According to DFT (PBEsol), Na2HfMoO6 in R3 (+1% uniaxial strain along [1-100]) has a strain energy per atom of 0.623 meV per atom and a uniaxial normal stress (compression negative) of 1.914 GPa.

At the DFT (PBEsol) level, SnZnLa in Ima2 (-0.8% [010] uniaxial strain) shows a unit-cell edge length a of 4.683 Å, a cell length b of 7.961 Å, a lattice constant c of 8.059 Å, a D_calc of 7.140 g/cm3, an average nearest-neighbor distance of 2.795 Å and a shortest Zn nearest-neighbour distance of 2.532 Å.

At the r2SCAN meta-GGA level, CdSnSe2 in P4/mmm (+1.2% [001] uniaxial strain) shows a cell volume per atom of 25.2 Å^3/atom.

According to DFT (PBEsol), TiAl2SrO6 in R32 (at the lattice parameters of SrAl2ZrO6) has an average nearest-neighbor distance of 1.919 Å and a ⟨d⟩ from the Ti site to its 3 NNs of 1.919 Å.

According to DFT (PBE), Ta2NbWC4 in P-6m2 (-3% biaxial strain in the (0001) plane, other dimensions held) has a density of states within about 0.2 eV of the Fermi energy of 0.607 states/eV per atom.

In experiments on AlN (P63mc), the band gap is 6.2 eV (wurtzite, 300 K, direct). At the HSE06@PBE level, aluminum nitride shows a theoretical smallest direct gap of 5.376 eV.

At the r2SCAN meta-GGA level, a two-dimensional structure of antimony telluride shows a theoretical bandgap energy of 0.88 eV.

According to DFT-LDA, NbTaLiKO6 in R3 has a theoretical bandgap energy of 2.84 eV.

According to PBE+D3(BJ), SnSi5C4Ge2 in P3m1 ((10-10) in-plane biaxial strain of +1.5%) has a density of states within about 0.4 eV of the Fermi energy of 0.173 states/eV per atom.

At the GFN1-xTB (tight binding) level, Si3C in P-4m2 shows a frequency of the lowest Γ-point optical mode (negative values denote imaginary frequencies) of 181.6 cm-1.

According to DFT (PBEsol), TiSiC2 in P3m1 ((0001) in-plane biaxial strain of +3%) has a static dielectric constant of 19.8.

Experimentally, FePt3 (Pm-3m) has an ordered moment of 3.3 μB (Cu3Au type, for Fe, atomically ordered, neutron diffraction). At the DFT (PBE) level, L12 FePt3 in Pm-3m (remark: not the ground state) shows a density of states within about 0.2 eV of the Fermi energy of 1.038 states/eV per atom, a spin polarization near the Fermi level of -33.38 % and a largest on-site spin moment of 3.328 Bohr magnetons.

According to MACE-MPA-0 (machine-learned potential), TaSrNO2 in Ama2 has a heat of formation of -2.53 eV per atom.

At the MACE-MPA-0 (machine-learned potential) level, HgMg4S3Se2 in R3m (remark: without LO-TO splitting) shows a highest optical phonon frequency at Γ of 360 cm-1.

At the DFT (PBEsol) level, ZrHfBa2O6 in Fm-3m (-3% biaxial (001) strain at constant perpendicular cell length) shows a me* of 0.44 m₀.

According to DFT (PBEsol), Ga2AlP3 in Cc (+0.75% uniaxial strain along [001]) has a theoretical smallest direct gap of 1.882 eV.

At the DFT (PBEsol) level, TaNaN2 in R-3m ((0001) in-plane biaxial strain of +1.5%) shows a cell volume per atom of 12.1 Å^3/atom.

According to DFT (PBEsol), NbWMo in Fmm2 (+1.2% biaxial strain in the (001) plane) has a cell volume per atom of 16.3 Å^3/atom.

According to DFT (PBEsol), NbTaC2 in P4/mmm (remark: doubtful) has a mean carrier speed at the Fermi energy of 8.654 10⁵ m/s.

According to DFT (PBE), a two-dimensional structure of PtSnZr2Se8 (uniaxially strained by -0.8% along a shortest lattice vector) has a theoretical bandgap energy of 0.34 eV.

As measured, NiF2 (P42/mnm) has an ordered moment of 2 μB (tetragonal, for Ni, 23 K). At the r2SCAN meta-GGA level, rutile nickel fluoride shows a largest on-site spin moment of 1.761 Bohr magnetons.

At the LAK level, SnSiTe in P4/nmm (remark: doubtful: it includes the strain energy of another functional's geometry) shows a heat of formation of 0.45 eV per atom.

According to GLLB-SC, berndtite (tin disulfide) in P-3m1 ((0001) in-plane biaxial strain of -0.8%) has a reciprocal of the direction-averaged inverse hole effective mass of 1.018 m₀.

According to PBE+D3(BJ), Cu2AlGaS4 in I-4 has a reciprocal of the direction-averaged inverse hole effective mass of 0.511 m₀.

According to DFT (PBE), Ni2CoMgC in P4/mmm ([100], [001] shear strain component = +3%) (remark: doubtful: it includes the strain energy of another functional's geometry) has a strain energy per atom of 2.621 meV per atom.

According to DFT (PBEsol), TiNiSi2 in P4/mmm (+2.4% uniaxial strain along [001]) has a unit-cell edge length a of 3.750 Å, a lattice constant c of 3.585 Å, a D_calc of 5.359 g/cm3, an average nearest-neighbor distance of 2.594 Å, a shortest Ni nearest-neighbour distance of 2.594 Å and a largest Ni–ligand distance in the first coordination shell of 2.652 Å.

According to DFT (PBEsol), Al2InP2As in I-4m2 has a D_calc of 3.709 g/cm3, an average nearest-neighbor distance of 2.422 Å, a unit-cell edge length a of 4.009 Å, a lattice constant c of 17.03 Å and a ⟨d⟩ from the Al site to its 4 NNs of 2.422 Å.

As measured, KTa0.5Nb0.5O3 (alloy) has a band gap of 3.6 eV. At the mBJ level, K2TaNbO6 in Fm-3m shows a theoretical bandgap energy of 2.73 eV.

At the rSCAN level, TiZr in Pm-3m shows a density of states within about 0.2 eV of the Fermi energy of 2.113 states/eV per atom and a mean carrier speed at the Fermi energy of 3.133 10⁵ m/s.

According to MS2, InAg in P-6m2 has a density of states within about 0.2 eV of the Fermi energy of 0.267 states/eV per atom.

At the GFN1-xTB (tight binding) level, SnSi5C6 in Cm shows a me* of 0.44 m₀.

According to PBE+SOC, cubic CsPbBr3 in Pm-3m (+0.75% shear strain between [001] and [110]) has a me* of 0.12 m₀.